{"formula": "GaHo₃S₆", "sg": "Cmc2₁, No. 36", "xc": "DFT-r2SCAN", "average electron effective mass [m₀]": 0.86}